{"formula": "yttrium zinc telluride (Y2Zn2Te)", "sg": "P-6m2", "xc": "PET-OMat-S (machine-learned potential)", "elastic constant C44 [GPa]": 41.44, "Poisson's ratio (Voigt–Reuss–Hill average)": 0.257, "longitudinal sound velocity v_l (polycrystalline) [km s⁻¹]": 4.245, "speed of sound (shear waves, polycrystal) [km s⁻¹]": 2.428, "Θ_D (elastic) [K]": 276.1}
{"formula": "Ba2NiAgN", "sg": "P4/mmm", "xc": "SevenNet-0 (machine-learned potential)", "elastic constant C44 [GPa]": 8.87, "Poisson's ratio (Voigt–Reuss–Hill average)": 0.331, "longitudinal sound velocity v_l (polycrystalline) [km s⁻¹]": 3.327, "speed of sound (shear waves, polycrystal) [km s⁻¹]": 1.673, "Θ_D (elastic) [K]": 190.3}